DFT results

At the r2SCAN+rVV10 level, the reaction HBpin → B(pin)* + H* (HBpin = pinacolborane) on clean tungsten (110) surface (simulation cell cross-section 1.13 nm²) shows a transition-state Bader charge of the reacting B atom of 1.19 e and a transition-state Bader charge of the reacting H atom of -0.35 e.
At the r2SCAN+rVV10 level, the etch step ClF3(g) → ClF2 (near the surface, with no covalent bond to it) + F (on 1 B), where the ClF2 is held as an anion (ClF3 breaking its Cl-F bond) on monolayer h-BN (supercell cross-section 1.35 nm²) (remark: charges from the smooth valence density) shows a transition-state Bader charge q of the reacting boron atom of 2.31 e, a transition-state Bader charge q of the reacting nitrogen atom of -2.26 e, a transition-state Bader charge q of the reacting chlorine atom of 0.84 e and a transition-state Bader charge q of the reacting fluorine atom of -0.52 e.
At the r2SCAN+rVV10 level, the reaction BCl3 → BCl2* + Cl* (dissociative adsorption) on adsorbate-free Mo(110) (periodic surface cell, 1.12 nm²) shows a transition-state Bader charge of the reacting B atom of 0.94 e and a transition-state Bader charge of the reacting Cl atom of -0.58 e.